splitting of surface-bound NiCl2 into surface-bound NiCl and Cl on the Ni/Si-terminated (111) face of NiSi already carrying 5.2 adsorbed iodine atoms per square nanometer, lateral cell area: 1.16 nm² by rev-vdW-DF2 (remark: this method missed its lab check on clean surfaces' barriers; the barrier may be too high, as the path starts above the reactants' lowest state; the saddle has no imaginary mode on a rigid slab; the layer rearranges into a higher form than its reference, and a lower one may exist; any barrier to entering the layer is left out; the saddle is mainly another motion than the bond's breaking) -> apparent activation barrier, referenced to the gas-phase reactant -2.46 eV
complex of one oxygen vacancy and 2 hydrogen atoms near the interface of amorphous HfO2 on single-layer WS2, distance from interface 1 into the amorphous HfO2: 1.1 Å by r2SCAN+rVV10 (remark: one site in one model; the defect moves or rebonds away from this site; a lower structure may be missing; not checked against measurements) -> binding energy (positive if bound) relative to 2 separate atoms of interstitial H 5.6 Å into the amorphous HfO2 (Fermi level at the CBM of monolayer WS2) -0.28 eV
H2_ads + Cl_ads -> HCl_ads + H_ads on Ti5Si3(0001) (mixed Si/Ti-terminated) by optB88-vdW//rev-vdW-DF2 (remark: the same calculation in rev-vdW-DF2 missed its lab check; the program warned about an electronic state; only an estimate, as no saddle converged) -> activation energy relative to the separately adsorbed reactants 1.60 eV
H2O* → OH* + H* on Ru(0001) at a DMPD precoverage of 1.3 nm⁻², 1.59 nm² cell, dmpd: 2,4-dimethylpentadienyl by optB88-vdW//rev-vdW-DF2 (remark: the same calculation in rev-vdW-DF2 missed its lab check on clean surfaces' barriers; the clean surface's cell may differ in width) -> change in transition-state energy from the clean surface, with both energies relative to the gas -0.06 eV
zinc-blende InP (F-43m), interstitial Na, charge +1, no free-carrier scattering by PBEsol (partly with r2SCAN force constants) + T-matrix and Boltzmann transport (remark: the same calculation in r2SCAN missed its lab check on dopants that give free carriers; the defect's scattering is probably a little low) -> phonon thermal conductivity at 300 K and a defect density of 1 × 10¹⁷ cm⁻³ 51.1 W m-1 K-1, k_L (300 K, defect conc. 1e18 cm⁻³) 50.5 W m-1 K-1, lattice thermal conductivity at 300 K for a defect concentration of 1 × 10¹⁹ cm⁻³ 45.6 W m-1 K-1, lattice contribution to the thermal conductivity at 300 K with 1 × 10²⁰ defects per cm³ 28.6 W m-1 K-1, phonon thermal conductivity at 300 K and a defect density of 1 × 10²¹ cm⁻³ 13.8 W m-1 K-1
a Si vacancy near the interface of pseudomorphic Ge on Si(001), 2.1 Å into the Si from interface 1, at a site bonded to 4 Si by HISS (remark: one site in one model; one charge is only metastable; the defect moves or rebonds away from this site; a nearby site is lower; the same calculation in HSE06 missed its lab check) -> -1/-2 trap level above the germanium valence band edge 0.47 eV
In-Ga-Zn oxide (amorphous, 4:1:1 metal atomic ratio), Ga atom (bonded to 4 O; 3.99 Å from the defect) at an O vacancy (charge 0; the missing O was bonded to 3 In and 2 Zn; nearest metals In at 1.5 Å, In at 2.3 Å, In at 2.4 Å, Zn at 2.4 Å and Zn at 2.5 Å) by DFT (r2SCAN) (remark: such values missed their lab check; a learned potential made the glass) -> quadrupole interaction constant C_Q of the ⁷¹Ga nucleus -25.1 MHz, quadrupolar asymmetry 0.70
monoclinic hafnia, Y substitutional on Hf next to a Li interstitial (Y_Hf–Li_i), charge -1, spin 1/2, about C1 symmetry, nucleus: Hf with 7 O at 2.04 to 2.26 Å, 3.64 Å from the atom with the most spin by PBEsol on HSE06 geometries (remark: hardly checked against measurements for such a metal; this charge is never the stable one; the orbital term is left out, and may be large; the isotropic part lacks core polarization) -> isotropic hyperfine coupling constant of ¹⁷⁷Hf 11.3 MHz, ¹⁷⁷Hf anisotropic hyperfine parameter b (A∥ = a + 2b) -0.41 MHz
reaction of NbCl5 with CH3SH to form Nb(CH3S)Cl4 and HCl in the gas phase by ωB97X-D3(BJ) -> activation entropy ΔS‡ at 298 K and 1 bar for the singlet pathway from isolated reactants -166.4 J/(mol K), zero-point energy of the singlet transition state relative to the separated reactants -3.7 kJ/mol
amorphous Ga-Zn oxide (Ga:Zn = 5:1), Ga atom (bonded to 5 O; 3.89 Å from the defect) at interstitial H (charge -1; as H on metal; nearest metals Ga at 1.6 Å, Zn at 1.9 Å, Ga at 3.0 Å, Ga at 3.2 Å and Ga at 3.2 Å) by HSE06 on r2SCAN geometries (remark: such values missed their lab check; a learned potential made the glass; usually not the lowest form at this charge) -> quadrupole interaction constant C_Q of the ⁷¹Ga nucleus -22.1 MHz
amorphous La2Si2O7, reaction Si-O + CH3OH → Si-OCH3 + H-O of one molecule with one Si-O bond, at one 1.64 Å bond picked as typical, with the attacked Si bonded to 4 O, and the leaving O to 1 Si and 2 La at angles of 86° and 165° to the bond by r2SCAN on r2SCAN+rVV10 geometries (remark: the same calculation in r2SCAN+rVV10 missed its lab check on reaction energies; a learned potential made the glass; other bonds change too; the search is unsure in glasses with a metal; the molecule splits at another bond first) -> reaction energy relative to the gas-phase molecule and the pristine glass (negative = exothermic) 1.37 eV
single Ir adatom on Ir(110)-(1×2), with missing rows by transition-state theory on r2SCAN+rVV10 (remark: this method missed its lab check on barriers; the prefactor is assumed, and may be tenfold off) -> Γ_hop per path in the second easiest direction at 25 °C 2.9e-14 s⁻¹, Γ_hop per path in the second easiest direction at 100 °C 4.2e-09 s⁻¹, Γ_hop per path in the second easiest direction at 250 °C 0.0031 s⁻¹, Γ_hop per path in the second easiest direction at 400 °C 5.7 s⁻¹
monoclinic ZrO2 (P21/c), F on O's site next to Ga on Zr's site, charge -1, spin 1/2, on the O site with 3 Zr at a mean 2.09 Å, about C1 symmetry, nucleus: Zr with 7 O at 2.03 to 2.30 Å, 3.44 Å from the atom with the most spin by PBEsol on HSE06 geometries (remark: this charge is never the stable one; the isotropic part lacks core polarization) -> ⁹¹Zr anisotropic hyperfine coupling constant b (A∥ = a + 2b) 0.72 MHz
amorphous Ga-Zn oxide (Ga:Zn = 1:5), Zn atom (bonded to 4 O; 3.23 Å from the defect) at interstitial H (charge -1; as H on metal; nearest metals Zn at 1.6 Å, Zn at 1.8 Å, Zn at 3.1 Å, Zn at 3.2 Å and Ga at 3.3 Å) by LAK on r2SCAN geometries (remark: such values missed their lab check; a learned potential made the glass; usually not the lowest form at this charge) -> C_Q (e²qQ/h) of ⁶⁷Zn -19.3 MHz
sphalerite-structure Al0.75Sc0.25N:(Zn,Zr) with 4.17 at.% Zn and 4.17 at.% Zr relative to all cations, σ = 0, single SQS configuration, Al32Sc12Zr2Zn2N48 by r2SCAN+rVV10 -> average AIM (Bader) charge of Al 2.48 e, average AIM (Bader) charge of Sc 1.86 e, average AIM (Bader) charge of Zn 1.05 e, average AIM (Bader) charge of Zr 2.27 e, average AIM (Bader) charge of N -2.26 e
otherwise H-terminated Ge(110), reaction SiH2CH3* + H* → SiH2* + CH4(g) (elimination from an adsorbed fragment; the group's CH3 leaves with the other site's H) at two bonded surface atoms (Ge-SiH2CH3 and Ge-H), lateral cell area of 1.36 nm² by transition-state theory on HSE06-D3(BJ)//r2SCAN+rVV10 (remark: not checked against measurements) -> lg(k/s⁻¹), path start → TS, at 300 °C -8.9, lg(k/s⁻¹), path start → TS, at 400 °C -5.6, lg(k/s⁻¹), path start → TS, at 500 °C -3.1